At the optB88-vdW level, a (0001) thin film of Ir2In3 (roughly 11 Å in thickness, outermost In sites occupied by Ga) shows a vacuum work function of 5.03 eV.

According to rMS-RPBEl, the (010) surface of VWAsP (Pmn21) (17.1 Å film) has a vacuum work function of 4.64 eV.

At the HISS level, the (100) Y2GaSi2 surface (Immm) (6.0 Å thick) shows a vacuum work function of 3.52 eV.

At the r²SCAN level, the (110) surface of Ag4TeSe5 (I4/m) (18.5 Å film) shows a vacuum work function of 4.97 eV.

At the HSE06 level, a (110) thin film of TaPt (t_film ≈ 9 Å, surface ∥ parent {11-22}_hex, Ni replacing the outermost Pt) shows a vacuum work function of 4.29 eV.

According to LDA, the (10-10) Zr3CuAl3Si2 surface (P-62m) (17.4 Å thick) has a vacuum work function of 3.80 eV.

At the PBEsol level, the (100) Mg6RhAg surface (I4/mmm) (9.1 Å thick) shows a vacuum work function of 3.92 eV.

According to PBEsol, the (100) surface of TiIr2Ga (I4/mmm) (6.1 Å film) has a vacuum work function of 4.64 eV.

At the PBEsol level, the (11-20) surface of Ti4C2AsP (P-6m2) (4.7 Å film) shows a vacuum work function of 4.02 eV.

At the r²SCAN level, a (110) film of Hf5RuRh4 (about 9 Å thick, with Co for the outermost Rh) shows a vacuum work function of 4.02 eV.

According to PBEsol, the (110) surface of BaScZn2 (P4/mmm) (10.0 Å film) has a vacuum work function of 2.78 eV.

At the PBEsol level, the (10-10) surface of Mg2RhSi (P63/mmc) (3.6 Å film) shows a vacuum work function of 2.88 eV.

At the r²SCAN level, a (100) film of CaMn2NP (about 7 Å thick (on the ordered crystal's own axes), with Fe for the outermost Mn) (remark: doubtful) shows a vacuum work function of 3.64 eV.

According to HSE06, the (001) RhPt2Pd8 surface (C2/m) (11.8 Å thick) has a vacuum work function of 4.94 eV.

At the r²SCAN level, the (001) Fe2IrRh6 surface (C2/m) (6.4 Å thick) shows a vacuum work function of 4.93 eV.

At the rVV10+SOC level, the (010) UReB4 surface (Cmmm) (4.6 Å thick) shows a vacuum work function of 3.58 eV.

According to PBEsol, the (101) HfTiSi surface (P4/nmm) (9.9 Å thick) has a vacuum work function of 3.18 eV.

At the r2SCAN+SOC level, the (110) ordered CoGa0.5Al0.5 surface (Fm-3m) (4.0 Å thick) (remark: doubtful) shows a vacuum work function of 4.51 eV.

According to LDA, the (001) Ag2PO4 surface (Fddd) (5.9 Å thick) has a vacuum work function of 7.85 eV.

At the r²SCAN level, the (101) Nb2MoGa2 surface (P4/mbm) (7.8 Å thick) shows a vacuum work function of 4.03 eV.

According to r²SCAN, the (11-20) Co3Pd2Ni3 surface (R3m) (6.4 Å thick) has a vacuum work function of 4.46 eV.

At the HSE12 level, a (110) thin film of Sc3RuAg2 (approximately 9 Å thick, indexed in the unit cell of the ordered structure) shows a vacuum work function of 3.65 eV.

According to AM05, a (100) thin film of Ti6RuFe (~11 Å slab cut parallel to the {110} planes of the tetragonal parent structure) has a vacuum work function of 3.56 eV.

According to HSE06, the (100) surface of Au3Sn2Bi (P21/m) (14.4 Å film) has a vacuum work function of 4.29 eV.